Computed values

r2SCAN predicts that InMg5 [No. 65] has a lightness (L*) of 95, an a* coordinate in CIELAB color space of 0.00, a CIELAB b* of 0.00 and a chroma C* of 0.00.
r2SCAN gives Sn2Sc6P [No. 189] a lightness (L*) of 74, an a* coordinate in CIELAB color space of 1, a CIELAB b* of 6 and a chroma C* of 6.
r2SCAN predicts that CaCu6Zn6 [Immm] has a lightness (L*) of 91, an a* coordinate in CIELAB color space of 0.00, a CIELAB b* of 6 and a chroma C* of 6.
r2SCAN gives Zr5CN4 [No. 166] a lightness (L*) of 89, an a* coordinate in CIELAB color space of -1, a CIELAB b* of 49 and a chroma C* of 49.
r2SCAN predicts that Zr5Pb3Sn [P63/mcm] has a lightness (L*) of 74, an a* coordinate in CIELAB color space of 4, a CIELAB b* of 0.00 and a chroma C* of 4.
r2SCAN predicts that ZnSrGe3 [No. 107] has a lightness (L*) of 77, an a* coordinate in CIELAB color space of 1, a CIELAB b* of -4 and a chroma C* of 4.
r2SCAN+rVV10 predicts that Pt3Cu3Te8 [No. 166] has a lightness (L*) of 76, an a* coordinate in CIELAB color space of -3, a CIELAB b* of 2 and a chroma C* of 4.
r2SCAN predicts that TiZr2N3 [No. 71] has a lightness (L*) of 89, an a* coordinate in CIELAB color space of -2, a CIELAB b* of 23 and a chroma C* of 23.
r2SCAN predicts that In3S4 [Fd-3m] has a lightness (L*) of 46, an a* coordinate in CIELAB color space of -6, a CIELAB b* of -12 and a chroma C* of 13.
r2SCAN gives Ga5Cu2Sc4 [No. 10] a lightness (L*) of 76, an a* coordinate in CIELAB color space of 2, a CIELAB b* of 1 and a chroma C* of 3.
r2SCAN predicts that Pt3PdMg [No. 11] has a lightness (L*) of 84, an a* coordinate in CIELAB color space of 0.00, a CIELAB b* of 2 and a chroma C* of 2.
r2SCAN gives Ni3Mn [No. 65] a lightness (L*) of 80, an a* coordinate in CIELAB color space of 1, a CIELAB b* of 0.00 and a chroma C* of 1.